Computed values

According to DFT (r2SCAN), Ti at the Σ5 (001) twist grain boundary in fcc Al (most stable site, one solute atom per 0.80 nm²) (remark: may depend on the cell's size) has a nearest Al neighbor distance of the Ti solute of 2.75 Å, a Bader charge of the Ti solute of 0.90 e and a Voronoi volume of the Ti solute of 15.4 Å3.